WAlB (space group Cmcm), r2SCAN structure, axes c < a < b
functional: LAK
mean Fermi velocity: 5.79 ×10⁵ m/s

amorphous SiO2 with a free OH density of 1.4 nm⁻², etch step (*O)3Si(OH) + HF(g) + H2O(g) → (*O)3SiF + H2O(g) + H2O(g) (HF replacing OH, with H2O as the proton's relay), four-coordinate Si site, Si-O = 1.62/1.64/1.64/1.66 Å in the initial state, 1.62 Å bond dissociates, 1.45 nm² periodic cell
functional: HSE06-D3(BJ)//r²SCAN+rVV10
remark: one patch of a glass that a learned potential made; one site of one small amorphous model; other bonds change too; the surface is metastable, as it has a lower form
computed gap of the thin slab with its surface states (after the step, with any gaseous product gone): 6.95 eV
highest occupied level of the slab (after the step, with any gaseous product gone, relative to vacuum): -8.97 eV
lowest unoccupied level of the slab (after the step, with any gaseous product gone, relative to vacuum): -2.02 eV

NO on Al/Co-terminated CoAl(110)
functional: RPBE//rev-vdW-DF2
remark: the same calculation in rev-vdW-DF2 missed its lab check
adsorption energy (negative if bound): -2.07 eV
formation energy (against NH3(g), H2O(g) and H2(g)): 2.03 eV

clean AlN(10-10) slab, O atom (in O2; bonded to O, and to Al of the surface; one of 2 alike) of reacted H2O2 (split into O2 (on Al) and 2 × H (on N)), adsorbed at a surface density of 1.08 × 10¹⁴ per cm²
functional: r²SCAN on r²SCAN+rVV10 geometries
remark: other products may be lower
Bader charge of O (ground state): -0.81 e
range of the initial-state O 1s shifts over the like atoms (highest less lowest): 0.05 eV

a stack of amorphous HfO2 between TaN(001) electrodes, interface 1
functional: LAK
remark: one small model of the interface; the same calculation in HSE06 failed its lab check on electron barriers
hole barrier from the Fermi level to the oxide's VBM: 3.64 eV

conversion of adsorbed CHCHCCHC and adsorbed oxygen into adsorbed CCHCCHC and adsorbed OH on Rh(111)
functional: harmonic transition-state theory on rev-vdW-DF2
remark: this method missed its lab check on barriers
log10 of the forward rate constant in s⁻¹ (200 °C, per site at unit coverages): -3.3
log10 of the forward rate constant in s⁻¹ (300 °C, per site at unit coverages): -0.4
log10 of the forward rate constant in s⁻¹ (400 °C, per site at unit coverages): 1.7
log10 of the backward rate constant in s⁻¹ (300 °C, per site at unit coverages): 4.0

WI3 adsorbed on Si-terminated tetragonal WSi2(112)
functional: detailed balance with unit sticking on optB88-vdW//rev-vdW-DF2
remark: the same calculation in rev-vdW-DF2 missed its lab check on binding energies
log10 of the desorption rate constant in s⁻¹ (200 °C): -43.0
log10 of the desorption rate constant in s⁻¹ (300 °C): -32.2
log10 of the desorption rate constant in s⁻¹ (400 °C): -24.7

ZB gallium arsenide, O-for-As substitution, charge 0, spin 1/2, about C3v symmetry, nucleus: As with 4 Ga at 2.45 to 2.48 Å, 8.33 Å from the atom with the most spin, mean of 6 alike
functional: DD-PBE0 on HSE06 geometries
remark: this charge is never the stable one
quadrupole coupling eQVzz/h of ⁷⁵As: 12.3 MHz
net spin on the atom (in its Voronoi cell): 0.003 electrons

diamond cubic Si (space group Fd-3m), Re on Si's site, net spin 1 μB at charge 0 and 0 μB at charge -1
functional: r²SCAN + one-dimensional multiphonon theory with HSE06 coupling
remark: from an extrapolated curve; other routes probably dominate; depends on where the coupling is taken; such values missed their lab check badly, and real capture can be far faster
direct multiphonon capture cross-section at 300 K (hole capture at charge -1): 7.3e-20 cm²

V_O–H complex with a single H in a-InGaZnO4 (quenched at 270 K/ps), mean across sites
functional: HISS + transition-state theory with r²SCAN prefactors
remark: a learned potential made the glass; not checked against measurements; in r2SCAN it would probably ionise first at some sites
log10 of the lowest-barrier hop's rate per second (charge +1, from H on metal to a hydroxyl, at 100 °C): -6.8
log10 of the lowest-barrier hop's rate per second (charge +1, from H on metal to a hydroxyl, at 250 °C): -1.0
log10 of the lowest-barrier hop's rate per second (charge +1, from H on metal to a hydroxyl, at 400 °C): 2.2

reaction Ti(CH3)2Cp2* → Ti(CH3)Cp2* + CH3* on Si-terminated C54-TiSi2(111)
functional: RPBE//rev-vdW-DF2
remark: the barrier may be too low, as DFT didn't follow the whole path; the reactant is unbound in this method, so this means little
activation barrier from the adsorbed reactant: 0.13 eV

monoclinic hafnium oxide, H-for-O substitution, 3-fold O site, q = +1, 1e20 cm⁻³ defects, no phonon-carrier scattering, isotropic average
functional: PBEsol (partly with r²SCAN force constants) + T-matrix and Boltzmann transport
remark: the same calculation in r2SCAN missed its lab check on dopants that give free carriers; the defect's scattering is probably a little low; the host's anharmonic force constants fit less well than usual
reduction of the lattice thermal conductivity at 300 K: 7.5 %
added thermal resistivity at 300 K: 6.2 m K/kW

tetragonal ZrO2 (P42/nmc), εxx = εyy = 0% referred to the polar phase's (001) plane, this phase's own lowest-energy orientation
functional: r²SCAN+rVV10
remark: this method missed its lab check
mean static permittivity (at fixed strain): 51.9
static permittivity normal to the film (at fixed strain, with its fourfold axis in the film's plane): 69.7
lowest principal static permittivity (at fixed strain): 17.8
middle principal static permittivity (at fixed strain): 68.1
highest principal static permittivity (at fixed strain): 69.7

a-Hf2Si2O5N2, reaction Hf-N + H2O → Hf-OH + H-N of one molecule with one Hf-N bond, at one 2.08 Å bond picked for a low transition state and for a low product, with the attacked Hf bonded to 3 N and 2 O, and the leaving N to 1 Si and 2 Hf at angles of 97° and 117° to the bond
functional: r²SCAN+rVV10
remark: barely checked against measurements; a learned potential made the glass; other bonds change too; probably about 0.2 eV too low, to judge by coupled cluster on molecules; the search is unsure in glasses with a metal; the attacked bond doesn't fully break
transition-state energy (relative to the free gas and the empty glass): -0.72 eV

interstitial O in amorphous In-Ga-Zn oxide (In:Ga:Zn = 5:1:3), at a site where it rests at charge 0 as a peroxide ion, with O bonded to In at 2.17 Å, In at 2.21 Å, and O bonded to Zn at 2.00 Å, Zn at 2.07 Å, Zn at 2.19 Å
functional: DFT (r2SCAN)
remark: a learned potential made the glass; not checked against measurements, and a related check on crystals missed; a single hole may be bound too weakly; one site in one model
effective correlation energy U: 0.19 eV

isolated neutral Na–K diatomic system, lowest-lying state found, classical elastic scattering, repulsive part of the interaction, vs. relative kinetic energy
functional: scalar-relativistic r²SCAN
remark: not checked against measurements
momentum-transfer cross section (at 100 eV): 2.93 Å²
momentum-transfer cross section (at 300 eV): 1.49 Å²
momentum-transfer cross section (at 1000 eV): 0.682 Å²
momentum-transfer cross section (at 3000 eV): 0.277 Å²

β-silicon nitride (space group No. 176), Fe interstitial, charge +2, spin 2, about Ci symmetry, nucleus: Si with 4 N at 1.72 to 1.78 Å, 3.47 Å from the atom with the most spin, mean of 2 alike, the 3rd highest in isotropic coupling's size of 3 such
functional: hybrid DFT (HSE06)
remark: the isotropic part lacks core polarization
principal ²⁹Si hyperfine value (smallest in size): 0.14 MHz
principal ²⁹Si hyperfine value (middle in size): 0.30 MHz
principal ²⁹Si hyperfine value (largest in size): -0.81 MHz

HZO (HfZrO4) (space group No. 7), Mg-for-Hf substitution, μ_tot(q = +1) = 1 μB, μ_tot(q = 0) = 0 μB, q = 0 in a metastable atomic configuration
functional: HISS
remark: the same atoms are lower as another defect; the host also self-traps holes; such barriers missed their lab check, and real ones can be far lower
classical capture barrier from the configuration-coordinate curves (hole capture at charge 0): 0.01 eV
Marcus capture barrier (hole capture at charge 0): 0.01 eV

gaseous ReCl5, name: rhenium pentachloride
functional: ωB97M-V//ωB97X-D3(BJ)
Re 5d share of the orbital emptied by vertical ionization: 55 %
Cl 3p share of the orbital emptied by vertical ionization: 44 %
root-mean-square radius of the orbital emptied by vertical ionization: 1.9 Å

CO adlayer on the Al-terminated γ-TiAl(110) surface, slab cell with a surface area of 1.37 nm²
functional: RPBE//rev-vdW-DF2
remark: not checked against measurements
mean adsorption energy per adsorbate (negative if bound) (0.7 per nm²): -0.89 eV
mean adsorption energy per adsorbate (negative if bound) (2.9 per nm²): -0.85 eV
mean adsorption energy per adsorbate (negative if bound) (4.4 per nm²): -0.83 eV
mean adsorption energy per adsorbate (negative if bound) (5.8 per nm²): -0.78 eV
mean adsorption energy per adsorbate (negative if bound) (7.3 per nm²): -0.73 eV
mean adsorption energy per adsorbate (negative if bound) (8.8 per nm²): -0.66 eV

gas-phase reaction Pt(MeCp)Me3 + H2 → PtHMe3 + MeCpH
functional: transition-state theory on ωB97M-V//PBE0-D3(BJ)
remark: not checked against measurements; oxidative addition wasn't searched
log10 of the rate per molecule in s⁻¹ under 100 Pa of the co-reactant (200 °C): -14.9
log10 of the rate per molecule in s⁻¹ under 100 Pa of the co-reactant (300 °C): -11.6
log10 of the rate per molecule in s⁻¹ under 100 Pa of the co-reactant (400 °C): -9.3

polar Pca2₁ phase of Hf0.5Zr0.5O2 with 18.8 cat.% Er and compensating vacancies on 4.69% of O sites, fully relaxed Hf13Zr13Er6O61 supercell, one special quasi-random structure
functional: DFT-LDA
remark: not checked against measurements; the polar phase is strongly distorted; a more distorted form of the stress-free polar phase is lower
mean optical permittivity: 5.09

initially bare bixbyite In2O3(111), after adsorbing 1.7 HF per nm², reaction HF(g) → HF(surface, split or whole), 1.78 nm² cell
functional: rev-vdW-DF2//r²SCAN+rVV10
remark: not checked against measurements
mean reaction energy (from zero up to this coverage): -1.75 eV
mean reaction energy (from 0.6 per nm² up to this coverage): -1.70 eV

barium magnesium silicide (BaMgSi) (space group No. 129), relaxed using the r2SCAN functional
functional: r²SCAN + spin-orbit coupling + Boltzmann transport with a constant mean free path
remark: not checked against measurements; its Fermi surface is small, so slight doping could change this greatly
transverse orbital magnetoresistance Δρ/ρ (averaged over three axes, with field times mean free path at 100 T nm): 2.8 %
transverse orbital magnetoresistance Δρ/ρ (averaged over three axes, with field times mean free path at 1000 T nm): 94 %
longitudinal orbital magnetoresistance Δρ/ρ (averaged over three axes, with field times mean free path at 100 T nm): 0.81 %
longitudinal orbital magnetoresistance Δρ/ρ (averaged over three axes, with field times mean free path at 1000 T nm): 8.8 %

Hf(MeCp)2Me(OMe) adsorbed on bare TiN(100), molecular adsorption, coverage 0.56 nm⁻²
functional: rev-vdW-DF2
remark: the same calculation in r2SCAN+rVV10 missed its lab check
adsorption energy (negative if bound): -1.06 eV

CHF3/Ge(100) adsorption system, bare p(2×2) substrate with buckled dimers, molecular adsorption, coverage 0.78 nm⁻²
functional: r²SCAN+rVV10
net Bader charge on the adsorbate: -0.05 e
vacuum level shift on adsorption: -0.18 eV

bare Mo(110) surface, reaction MoO2Cl2 → MoOCl2* + O* at a full inhibitor layer of CF3COOH (bound by CF3COOH → C2OF3* + O* + ½ H2; 3.9 per nm²), 1.54 nm² slab cell, gas phase at 10 Pa
functional: transition-state theory on r²SCAN+rVV10
remark: not checked against measurements; its electronic state is in doubt; with estimated vibrations
Arrhenius activation energy of the reaction from the adsorbed state (400 °C): 0.42 eV
log10 of the prefactor of the reaction from the adsorbed state in s⁻¹ (400 °C): 13.2
log10 of the rate constant of the reaction from the adsorbed state in s⁻¹ (400 °C): 10.1
log10 of the reverse rate constant in s⁻¹ (400 °C): 11.9
log10 of the forward rate per site in s⁻¹, ignoring the reverse reaction (400 °C): 4.2

gas-phase reaction GeH3I → GeH2 + HI
functional: ωB97M(2)//PBE0-D3(BJ)
remark: not checked against measurements; the saddle lies below the separated products
activation enthalpy at 298 K (one step): 212.1 kJ/mol

reaction RuF* → Ru* + F* on Ru(0001) precovered with 7.9 SiF per nm², slab cell with a surface area of 1.02 nm²
functional: rev-vdW-DF2
remark: the layer has a lower arrangement that the search missed; the barrier may be too high, as the path starts above the reactants' lowest state; counts from the reactant's rearranged layer; the top may be too high, as its layer is in a higher form than the reactant's; the search may have missed a lower arrangement of the layer; a lower path, on which other bonds change too, may exist
Ru-F distance in the transition state (breaking bond): 4.67 Å
magnitude of the transition state's imaginary frequency (rigid slab): 88 cm-1
net Bader charge on the adsorbate in the transition state: -0.98 e
zero-point correction to the forward barrier: -0.02 eV

COH_ads on iridium (111)
functional: rev-vdW-DF2
shortest bond from adsorbate C to surface Ir: 2.01 Å
C-O bond length within the adsorbate: 1.34 Å
O-H bond length within the adsorbate: 0.98 Å

CH2C(CH2)NCHCH adsorbed on the (010) surface of NiSi with mixed Ni/Si termination (lattice parameters b < a < c)
functional: RPBE//rev-vdW-DF2
remark: the same calculation in rev-vdW-DF2 missed its lab check
formation energy (against CH4(g), NH3(g) and H2(g)): 6.24 eV

gallium nitride (GaN) (space group No. 186), wurtzite-type, shear along [1-100] on (0001) superimposed on a constant 8 GPa hydrostatic pressure, other stresses relaxed, stress and strain excluding the hydrostatic preload
functional: DFT (r2SCAN)
shortest Ga-N distance (among the unstrained crystal's neighbours, at the highest stress): 1.89 Å
longest Ga-N distance (among the unstrained crystal's neighbours, at the highest stress): 2.03 Å